At the B3LYP-D4/C-PCM level, the intermediate formed during F⁻-induced Sn–O scission of the SnO2 model cluster SnF3-OSn(OH)3 in water (3 further explicit waters, etchant at 1 mol/L, a path on which the metal first binds the new group; at this point: with the bond whole and a new group other than water on the metal) shows a length of the Sn–O bond to the leaving group of 2.115 angstrom. At the B3LYP-D4/C-PCM level, the second transition state in the aqueous cleavage of the Sn-O bond of Sn(OH)3-OSn(OH)2CH3 (a cluster model of a tin-oxo resist) by H2O2 (keeping its O-O bond) (3 further explicit waters, etchant at 1 mol/L, a path on which the metal first binds the new group; at this point: H transfer) shows a length of the Sn–O bond to the leaving group of 2.160 angstrom and an imaginary-mode frequency ν_i (magnitude) of 366 1/cm.